At the RPBE//r2SCAN+rVV10 level, the reaction H* + H* → H2(g) (recombinative desorption) at an adatom and the nearest rest atom (N-H and Ga-H) on H-terminated GaN(0001)-(2×2) with N adatoms (1.05 nm² cell) (remark: not checked against measurements) shows an energy change of reaction, final state = separated products of 2.55 eV, a reaction energy with products still adsorbed of 2.57 eV and an energy of desorption of the gaseous product of -0.02 eV.
At the RPBE//r2SCAN+rVV10 level, the reaction Ni* + F* + CH4(g) → Ni(CH3)* + HF(g) at a top Ni atom (originally bonded to 5 F) on NiF2(110) (1.20 nm² cell) (remark: not checked against measurements) shows a ligand uptake energy (negative = exothermic) of 2.00 eV.
According to LDA on r2SCAN+rVV10 geometries, an unsupported (100) nanosheet comprising 6 cationic layers of orthorhombic Pca21-ZrO2 (polar axis c, 1×2 cell, bare, doped with 2 Al for Zr and 1 O vacancy per 51 Å² cell, dopants in the outermost cation layer) (remark: the same calculation in r2SCAN+rVV10 missed its lab check; includes the doped film's leaving its phase with the dopants in the middle) has a segregation energy relative to the film center (negative = favorable) of -0.754 eV per Al.
According to CCSD(T) with measured sublimation enthalpies, the reaction 1/3 Al(C2H5)3(g) + IrCl(CO)3(g) → Ir(s) + 1/3 AlCl3(g) + 1/2 C2H4(g) + 1/2 C2H6(g) + 3 CO(g) has a ΔH_rxn(298 K) of 0.29 eV.
At the LAK on r2SCAN geometries level, a Zn atom (bonded to 4 O at 1.94 to 2.05 Å) in amorphous In-Ga-Zn oxide (In:Ga:Zn = 1:1:2) (defect-free, quenched sample 4) (remark: such values missed their lab check; a learned potential made the glass) shows a ⁶⁷Zn quadrupole coupling constant (C_Q) of 18.8 MHz.
According to r2SCAN ΔSCF, an O atom (of a hydroxyl; neighbours Ga at 1.89 Å (which has 4 O), Ga at 1.94 Å (5 O); H at 0.998 Å; 1.0 Å from the defect) at an O vacancy holding two H (charge +2; as one H on metal and a hydroxyl; the missing O was bonded to 3 Ga; nearest metals Ga at 1.8 Å, Ga at 1.9 Å, Ga at 2.2 Å, Ga at 2.8 Å and Ga at 2.9 Å) in glassy Ga2O3 (remark: a learned potential made the glass; without the cell's charged background, about 0.2 eV higher per unit of positive charge) has an O 1s XPS binding energy shift vs. the mean over O atoms in the defect-free film of 1.12 eV.
At the HSE06 on r2SCAN geometries level, an In atom (with a share of the trapped electrons; neighbours O at 2.06, 2.11 and 2.14 Å; nearest metal In at 2.87 Å; 2.76 Å from the defect) at an O vacancy (charge 0; the missing O was bonded to 3 In and 1 Ga; nearest metals In at 2.2 Å, Ga at 2.2 Å, In at 2.4 Å, In at 2.8 Å and In at 3.0 Å) in low-density a-InGaZnO4 (ρ = 5.53 g/cm³) (remark: such values missed their lab check, which had only other elements; a learned potential made the glass) shows a C_Q (e²qQ/h) of ¹¹⁵In of -248 MHz and a quadrupolar asymmetry of 0.54.
At the r2SCAN molecular dynamics level, the recoil ejection of SiF from the surface of initially bare Si(100), with buckled dimers (p(2×2)), then modified (added HF: 0.8 per nm²) (kick along the outward normal to the group SiF as a whole, which has 3 Si-Si bonds to the surface and whose Si lies 1.49 Å below the highest atom, 1.18 nm² cell at 0 K, one trajectory after a recoil of 8.317 eV) shows a ΔE_pot at 8.8 fs of 0.90 eV, a ΔE_pot at 19.3 fs of 2.80 eV, a ΔE_pot at 31.3 fs of 4.43 eV, a ΔE_pot at 44.8 fs of 4.99 eV, a ΔE_pot at 61.3 fs of 5.33 eV and a ΔE_pot at 80.8 fs of 5.92 eV.